## Ag₄Zn₃Al₂ (space group P1̄, no. 2), interstitial selenium atom
DFT (r2SCAN) results
volume that one added Se atom takes up: 38.7 Å³
change of the cell's net moment with one Se atom added: 0.00 μB

## MoRu₃ (space group P6̄m2, no. 187), interstitial selenium atom
DFT (r2SCAN) results
volume that one added Se atom takes up: 23.8 Å³
change of the cell's net moment with one Se atom added: 0.00 μB